Simulation summary

According to r²SCAN + spin-orbit coupling, beta-As2Te3 in R-3m (remark: The undoped crystal's own electrons and holes change the coefficient by 10 μV/K or more up to 10¹⁸ per cm³ at 300 K, up to 10¹⁹ at 600 K and up to 10²⁰ at 900 K, and the second set's often at heavier doping and lower temperature too. Those values, of which some even have their sign reversed, hang on the gap, and on giving electrons and holes the same relaxation time. r2SCAN usually makes a gap too narrow. HSE06 gives these bands a gap of 0.38 eV) has a undoped carriers of each sign (300 K) of 1.3e+17 per cm³, a undoped carriers of each sign (600 K) of 5e+18 per cm³ and a undoped carriers of each sign (900 K) of 2.6e+19 per cm³. According to HSE06 + spin-orbit coupling, rhombohedral Li8Pb3 in R-3m has a undoped carriers of each sign (300 K) of 3e+21 per cm³, a undoped carriers of each sign (600 K) of 3e+21 per cm³ and a undoped carriers of each sign (900 K) of 3e+21 per cm³. At the r²SCAN + spin-orbit coupling level, SrCa2BN3 in P4/mmm (remark: The undoped crystal's own electrons and holes change the coefficient by 10 μV/K or more up to 10¹⁹ per cm³ at 600 K and up to 10¹⁹ at 900 K, and the second set's often at heavier doping and lower temperature too. Those values, of which some even have their sign reversed, hang on the gap, and on giving electrons and holes the same relaxation time. r2SCAN usually makes a gap too narrow. HSE06 gives these bands a gap of 0.87 eV) shows a undoped carriers of each sign (300 K) of 2.6e+15 per cm³, a undoped carriers of each sign (600 K) of 6.5e+17 per cm³ and a undoped carriers of each sign (900 K) of 5.3e+18 per cm³. At the HSE06 + spin-orbit coupling level, BaTeSe in Imm2 shows a undoped carriers of each sign (300 K) of 9.8e+20 per cm³, a undoped carriers of each sign (600 K) of 9.8e+20 per cm³ and a undoped carriers of each sign (900 K) of 9.8e+20 per cm³.